| Formula | Space group | System | Method | Remark | Surface energy γ [J m⁻²] | lab value |
|---|---|---|---|---|---|---|
| (11-20)-oriented Ga3Al2P5 surface | R3m, rhombohedral | 5.8 Å thick layer | DFT (PBEsol) | doubtful: it includes the strain energy of another functional's geometry | 0.97 | - |
| In4AlSb5 | Cm | (010) surface, 4.6 Å film | DFT (PBEsol) | - | 0.40 | - |
| (11-20)-oriented ScGaN2 surface | P3m1, trigonal | 5.1 Å thick layer | vdW-DF-C09 | doubtful: it includes the strain energy of another functional's geometry | 1.78 | - |
| (001)-oriented B1 PbTe surface | - | 9.8 Å thick layer | r²SCAN+rVV10 | doubtful: it includes the strain energy of another functional's geometry | 0.37 | - |
| (11-20)-oriented In2PSb surface | P3m1, trigonal | 6.6 Å thick layer | DFT (PBE) | doubtful: it includes the strain energy of another functional's geometry | 0.33 | - |
| (010)-oriented FeTi2P2Cl2 surface | Cm, monoclinic | 8.2 Å thick layer | r2SCAN meta-GGA | doubtful: it includes the strain energy of another functional's geometry | 0.57 | - |
| (11-20)-oriented MgZn3S4 surface | P3m1, trigonal | 7.7 Å thick layer | PET-MAD-S 1.6 (machine-learned potential) | - | 0.51 | - |
| θ-Al2O3 | C2/m | (001) surface, 10.9 Å film | MACE-MPA-0 (machine-learned potential) | - | 1.35 | Al2O3 (phase not stated): mean surface energy 0.905 J/m² (polycrystal) |
| NiCuAl2 | P4/mmm | (110) surface, 6.2 Å film | DFT (PBEsol) | doubtful: it includes the strain energy of another functional's geometry | 1.75 | - |
| BaSrZr2O6 | I-42m | (100) surface, 11.8 Å film | MACE-MPA-0+D3(BJ) (machine-learned potential) | - | 1.31 | - |
| (001)-oriented MnP-type WP surface | - | 12.5 Å thick layer | r2SCAN meta-GGA | - | 2.32 | - |
| MgCdSe2 | R-3m | (11-20) surface, 7.9 Å film | DFT (PBEsol) | - | 0.61 | - |
| (010)-oriented Ca4PAsI2 surface | C2/m, monoclinic | 4.4 Å thick layer | PET-MAD-S 1.6 (machine-learned potential) | - | 0.63 | - |
| (11-20)-oriented NaKCl2 surface | R-3m, rhombohedral | 8.5 Å thick layer | DFT (PBE) | - | 0.24 | - |
| (11-20)-oriented 2H-ScCuO2 surface | - | 8.1 Å thick layer | DFT (PBE) | - | 0.99 | - |
| (100)-oriented CuNiAl surface | I4mm, tetragonal | 7.4 Å thick layer | DFT (PBE) | - | 1.84 | - |
| (110)-oriented Cs2SiF6 surface | Fm-3m, cubic | 12.5 Å thick layer | DFT-LDA | doubtful: it includes the strain energy of another functional's geometry | 0.24 | - |
| (10-10)-oriented hcp Zr surface | - | 5.5 Å thick layer | PET-OMAD-S (machine-learned potential) | doubtful: the cell's symmetry or starting geometry may have kept it from a lower structure | 1.63 | Zr (α (hcp), P63/mmc): mean surface energy 1.9 J/m² |
| (100)-oriented CuAlH4 surface | Cmmm, orthorhombic | 8.8 Å thick layer | WC | doubtful: it includes the strain energy of another functional's geometry | 1.04 | - |
| (110)-oriented TiMoN surface | I41md, tetragonal | 5.9 Å thick layer | DFT (PBE) | doubtful: it includes the strain energy of another functional's geometry | 2.80 | - |
| SnGeTe2 | Cm | (010) surface, 4.3 Å film | PET-MAD-S 1.6 (machine-learned potential) | doubtful | 0.19 | - |
| AlBNSb | R3m | (11-20) surface, 10.2 Å film | DFT-LDA | doubtful: it includes the strain energy of another functional's geometry | 0.59 | - |
| (110)-oriented Pb2SSe surface | P4/mmm, tetragonal | 12.0 Å thick layer | DFT (PBEsol) | - | 0.23 | - |
| (110)-oriented Fe3NiB2 surface | Fmm2, orthorhombic | 3.6 Å thick layer | DFT (PBEsol) | - | 2.82 | - |
| (010)-oriented Cd2SnO4 surface | Pbam, orthorhombic | 10.0 Å thick layer | DFT-LDA | doubtful: it includes the strain energy of another functional's geometry | 1.14 | - |
| (010)-oriented SrHfRu4Si4 surface | C2/m, monoclinic | 8.3 Å thick layer | optB88-vdW | doubtful: it includes the strain energy of another functional's geometry | 2.08 | - |
| (001)-oriented MnAu2 surface | I4/mmm, tetragonal | 8.7 Å thick layer | PET-OMat-S (machine-learned potential) | - | 1.18 | - |
| (100)-oriented Mn2Sb surface | P4/nmm, tetragonal | 7.7 Å thick layer | DFT (PBEsol) | not the ground state | 1.35 | - |
| (11-20)-oriented YInN2 surface | R-3m, rhombohedral | 5.2 Å thick layer | PET-OMAD-S (machine-learned potential) | - | 2.05 | - |
| PtCu | R-3m | (10-11) surface, 4.6 Å film | DFT-LDA | - | 2.15 | - |
| (11-20)-oriented RuIr surface | P-6m2, hexagonal | 9.6 Å thick layer | MACE-MPA-0 (machine-learned potential) | - | 3.15 | - |
| (11-20)-oriented A-type Y2O3 surface | - | 7.3 Å thick layer | r²SCAN+D3(BJ)-ATM | - | 1.73 | Y2O3 (cubic, Ia-3): mean surface energy 1.66 J/m² (surface enthalpy) |